| crystal | system | theory | remark | core-level Ru 3d5/2 binding energy (from the Fermi level, calibrated to one measured line) [eV] | core-level Ru 3d5/2 binding-energy shift (relative to the substrate's own line) [eV] |
|---|---|---|---|---|---|
| Ru(0001), with a quarter layer of O in hcp hollows (2×2) | surface Ru atom (bonded to O and 9 Ru, and to C and Cr of the adsorbate; 1.0 Å below the adsorbate-free surface's top heavy atom; one of 2 alike) beside reacted Cr(CO)6 (split into C5CrO5 (on Ru) and CO (on Ru)), coverage 0.99 per nm² | PBEsol ΔSCF on r²SCAN+rVV10 geometries | its lab check passed, but had no case like this; other products may be lower | 280.08 | 0.08 |